Within harmonic transition-state theory on RPBE//rev-vdW-DF2, the reaction Ti(CH3)Cl3* + SiH3* → Ti(CH3)Cl2* + SiH3Cl* on the Si-terminated C54-TiSi2(111) surface (remark: a pose that displaces a surface atom is lower; a pose with a barely broken bond is lower) is found to have a log10 of the backward rate constant in site⁻¹ s⁻¹ at 300 °C and unit coverages of 4.8.
MoH2* → MoH* + H* on the Si-terminated (10-11) surface of hexagonal MoSi2 was studied in harmonic transition-state theory on optB88-vdW//rev-vdW-DF2 (remark: the same calculation in rev-vdW-DF2 missed its lab check on barriers; the barrier may be far too high, as the path may not begin at the reactant's lowest pose), where its log10 of the backward rate constant in site⁻¹ s⁻¹ at 300 °C and unit coverages equals 9.4.
the reaction Mo(HN(CH3)2)N* → MoN* + HN(CH3)2* on Mo/N-terminated β-Mo2N(001) was studied in harmonic transition-state theory on r2SCAN+rVV10//rev-vdW-DF2 (remark: the same calculation in rev-vdW-DF2 missed its lab check on barriers), where its log10 of the backward rate constant in site⁻¹ s⁻¹ at 300 °C and unit coverages equals 7.1.
Within harmonic transition-state theory on optB88-vdW//rev-vdW-DF2, the reaction SiH2F2* → SiH2F* + F* on Ru(0001) (remark: the same calculation in rev-vdW-DF2 missed its lab check on barriers; the path may rise further; it probably has a faster way to split; only an estimate, as no saddle converged; a reactant or product has no intact minimum) is found to have a log10 of the backward rate constant in site⁻¹ s⁻¹ at 300 °C and unit coverages of 3.1.
the elementary step SiHCl3* + * → SiCl3* + H* on Mo(111) was studied in harmonic transition-state theory on RPBE//rev-vdW-DF2 (remark: it probably has a faster way to split; the saddle is mainly another motion than the bond's breaking; further bonds break past the saddle), where its log10 of the backward rate constant in site⁻¹ s⁻¹ at 300 °C and unit coverages equals -7.5 and its log10 γ at 300 °C, γ = reaction probability per gas-surface collision equals -5.3.
Within harmonic transition-state theory on r2SCAN+rVV10//rev-vdW-DF2, the reaction BH2OC(CH3)(CHC(CH3)(O))* → BHOC(CH3)(CHC(CH3)(O))* + H* on Rh(211) (remark: the same calculation in rev-vdW-DF2 missed its lab check on barriers; a bond is so stretched that an adsorbate may be little more than its pieces; the slab's lower magnetic state isn't used) is found to have a log10 of the backward rate constant in site⁻¹ s⁻¹ at 300 °C and unit coverages of 7.4.